Computed values

Within r²SCAN+rVV10, the reaction BuSH → SBu* + H* (by S-H scission; BuSH = butanethiol) on adsorbate-free (010) face of NiSi (Miller indices referred to the Pnma cell with b shortest) (1.13 nm² surface unit cell) (remark: the slab has a lower form) is found to have a partial charge of the reacting S atom at the transition state from Bader analysis of -0.36 e and a partial charge of the reacting H atom at the transition state from Bader analysis of 0.09 e.

The reaction C4H9S* + H2O → BuSH + OH* at a full inhibitor layer of butanethiol (bound by BuSH → C4H9S* + ½ H2; 5.9 per nm²) on clean Mo(110) (1.54 nm² surface unit cell) was studied in r²SCAN+rVV10, where its partial charge of the reacting S atom at the transition state from Bader analysis equals -0.54 e, its partial charge of the reacting O atom at the transition state from Bader analysis equals -1.22 e and its partial charge of the reacting H atom at the transition state from Bader analysis equals 0.42 e.

The reaction HexSH → C6H13S* + H* (by S-H scission, on the surface's metal atoms; HexSH = hexanethiol) on bare (100) face of TiN (1.16 nm² surface unit cell) was studied in r²SCAN+rVV10 (remark: a structure isn't fully relaxed; crowded by its periodic images), where its partial charge of the reacting S atom at the transition state from Bader analysis equals -0.33 e and its partial charge of the reacting H atom at the transition state from Bader analysis equals -0.21 e.

The reaction [C4H9S]* + Ru(tmm)(CO)3 → [C4H9S]Ru(tmm)(CO)2* + CO (Ru(tmm)(CO)3 = tricarbonyl(trimethylenemethane)ruthenium) at a full inhibitor layer of butanethiol (bound by BuSH + OH* → C4H9S* + H2O; 3.8 per nm²), less one molecule per cell, on disordered RuO2 layer on Ru(0001), with 3.8 OH per nm² (a model of ruthenium's native oxide) (1.57 nm² cell) was studied in r²SCAN+rVV10 (remark: an unconfirmed saddle; one patch of a glass that a learned potential made; the reference layer relaxed to a lower form), where its partial charge of the reacting S atom at the transition state from Bader analysis equals -0.15 e, its partial charge of the reacting Ru atom at the transition state from Bader analysis equals 0.82 e and its partial charge of the reacting C atom at the transition state from Bader analysis equals 1.14 e.